Ac2O2Te in I4/mmm by r2SCAN+rVV10 => density 8.38 g/cm3, formation energy ΔEcp relative to the most competing phases -244 meV per atom, cohesive energy per atom 6.50 eV atom⁻¹
Li2PdPt intermetallic in P-6m2 by GGA-PBE => density 9.35 g/cm3, formation energy ΔEcp relative to the most competing phases 1 meV per atom, cohesive energy per atom 3.64 eV atom⁻¹, Fermi-level density of states 0.32 per eV per atom
Ba2SrOI4 in P-1 by r²SCAN => density 4.72 g/cm3, formation energy ΔEcp relative to the most competing phases 54 meV per atom, cohesive energy per atom 3.99 eV atom⁻¹
Mg2TiO4 in Pnma by r²SCAN => density 3.41 g/cm3, formation energy ΔEcp relative to the most competing phases 68 meV per atom, cohesive energy per atom 5.88 eV atom⁻¹ [measured: Mg2TiO4 (cubic, Fd-3m): density 3520 kg/m³]
Rb2ZnSnS4 in I-4 by GGA-PBEsol => density 3.62 g/cm3
BaAl2Te4 (barium aluminum telluride) in I422 by r2SCAN+rVV10 => density 4.74 g/cm3, formation energy ΔEcp relative to the most competing phases 9 meV per atom, cohesive energy per atom 3.87 eV atom⁻¹
AuSbTe in P3m1 by r2SCAN+rVV10 => density 9.79 g/cm3, formation energy ΔEcp relative to the most competing phases 35 meV per atom, cohesive energy per atom 3.12 eV atom⁻¹, Fermi-level density of states 0.37 per eV per atom
V2MoO8 (vanadium molybdenum oxide) in Cm by r²SCAN => density 3.73 g/cm3, formation energy ΔEcp relative to the most competing phases 49 meV per atom, cohesive energy per atom 5.71 eV atom⁻¹
NiAs-type NiBi in P63/mmc by r²SCAN => density 11.56 g/cm3, formation energy ΔEcp relative to the most competing phases 24 meV per atom, cohesive energy per atom 3.44 eV atom⁻¹, Fermi-level density of states 0.63 per eV per atom
Ti2CN in R-3m by r²SCAN => density 5.16 g/cm3, cohesive energy per atom 6.94 eV atom⁻¹, Fermi-level density of states 0.33 per eV per atom
ScRh2Sn in Fm-3m by r²SCAN => density 9.33 g/cm3, formation energy ΔEcp relative to the most competing phases 20 meV per atom, cohesive energy per atom 5.46 eV atom⁻¹, Fermi-level density of states 0.49 per eV per atom
Ca2BiH2 (calcium bismuth hydride) in I4/mmm by GGA-PBEsol => density 5.10 g/cm3, Fermi-level density of states 0.13 per eV per atom
Na4Al3Si3O12(NO3) in Ccc2 by r²SCAN => density 2.37 g/cm3, formation energy ΔEcp relative to the most competing phases -8 meV per atom, cohesive energy per atom 5.55 eV atom⁻¹
BaCuSbSe3 in Ama2 by r²SCAN => density 5.87 g/cm3, formation energy ΔEcp relative to the most competing phases 38 meV per atom, cohesive energy per atom 3.64 eV atom⁻¹
LuAgS2 (lutetium silver sulfide) in I41md by r2SCAN+rVV10 => density 6.97 g/cm3, formation energy ΔEcp relative to the most competing phases 17 meV per atom, cohesive energy per atom 4.98 eV atom⁻¹
LiBiS2 (lithium bismuth sulfide) in I41/amd by r²SCAN => density 5.38 g/cm3, formation energy ΔEcp relative to the most competing phases 12 meV per atom, cohesive energy per atom 3.28 eV atom⁻¹